Computed values

With LAK on r2SCAN geometries, we obtain for a Ga atom (bonded to 5 O at 1.87 to 2.07 Å) in a-Ga-Zn-O (cation ratio Ga:Zn = 5:1) (quenched sample no. 4, free of defects) (remark: such values missed their lab check; a learned potential made the glass) a C_Q(⁷¹Ga) of -20.8 MHz. Calculations on the removal of one surface atom as Co(g) on H adsorbed on clean Co(0001), coverage 9.5 nm⁻² (surface area of 0.63 nm² per cell) with RPBE//r2SCAN+rVV10 (remark: not checked against measurements; an upper bound) yield a ΔE_rem (minimum over sites found, any ligands supplied by the surface) of 5.70 eV.